Simulation summary

| Crystal | Space group | System | Theory | Result |
|---|---|---|---|---|
| orthorhombic In<sub>2</sub>Ga<sub>2</sub>AsSb<sub>3</sub> | Amm2 | neutral In antisite on the As site (In<sub>As</sub>), 32-atom simulation cell | HSE | calculated energy of the lowest unoccupied state relative to the highest occupied state 0.000 eV |
| trigonal In<sub>4</sub>N<sub>3</sub>As | P3m1 | - | vdW-DF3-opt2 | calculated energy of the lowest unoccupied state relative to the highest occupied state 0.000 eV |
| InSiTe<sub>3</sub> | - | neutral vacancy on the In sublattice (V<sub>In</sub>) in a sheet, 30-atom simulation cell | SCAN+rVV10 | calculated energy of the lowest unoccupied state relative to the highest occupied state 0.000 eV |
| orthorhombic KSc<sub>2</sub>F<sub>7</sub> | Cmmm | Ti at the Sc position (Ti<sub>Sc</sub>), doped with 25% titanium | DD-PBE0 | calculated energy of the lowest unoccupied state relative to the highest occupied state 6.657 eV; net magnetic moment of the simulation cell (spin only) 1 μB; largest local magnetic moment (spin contribution) 0.917 μB |
| cubic BaSi<sub>2</sub> | - | - | BLYP | calculated energy of the lowest unoccupied state relative to the highest occupied state 0.113 eV |
| monoclinic Ba<sub>6</sub>Ge<sub>2</sub>O | P2<sub>1</sub>/c | Cl at the O position (Cl<sub>O</sub>), 1 out of 4 | GAM | calculated energy of the lowest unoccupied state relative to the highest occupied state 0.000 eV |
| trigonal Cd<sub>18</sub>Se<sub>6</sub>Te<sub>11</sub>S | P31m | - | DFT-LDA | calculated energy of the lowest unoccupied state relative to the highest occupied state 0.076 eV |
| rhombohedral Cd<sub>4</sub>ZnO<sub>5</sub> | R3m | - | vdW-DF3-opt2 | calculated energy of the lowest unoccupied state relative to the highest occupied state 0.000 eV |